Crystal & Space group & System & Theory & Remark & Result \\
\hline
C$_{2}$Ge$_{3}$ & I-4m2 & - & GFN1-xTB (tight binding) & - & density of states within about 0.4 eV of the Fermi energy 0.017 states/eV per atom \\
WTe3 & P21/m & - & mBEEF & - & density of states within about 0.4 eV of the Fermi energy 0.399 states/eV per atom \\
Al$_{4}$Ge$_{2}$La$_{2}$Ni & I4/mmm & yttrium-for-lanthanum substitution, 1 in 8 & PBEsol & doubtful: it relaxed to a cell whose proportions differ from the given one's by over 8% & ΔE$_{sub}$ -0.10 eV \\
Bi$_{3}$Mn$_{2}$ & R-3c & - & r²SCAN & - & volume 26.6 Å³/atom \\
SrCa2Zn2Ga2 & R-3m & (11-20) surface, 6.7 Å film & LDA & - & work function Φ 2.55 eV \\
Pt$_{4}$Si$_{3}$Sr$_{2}$ & C2 & neutral strontium antisite on the platinum site (4-fold site), 36-atom cell, from the pure elements & PBEsol & - & formation enthalpy 2.27 eV \\
GeRuTa(11-20) surface & P-6m2 & 8.5 Å film & r2SCAN+rVV10 & - & computed energy band gap 0.00 eV \\
Pb2CoWO6 & C2/m & Nb substituting for W, 1 in 4 & PBEsol & not the ground state & density of states within about 0.4 eV of the Fermi energy 0.357 states/eV per atom; spin polarization around the Fermi energy -86.11 %; net spin magnetic moment per cell 13 Bohr magnetons; maximum atom-resolved spin moment 2.667 Bohr magnetons \\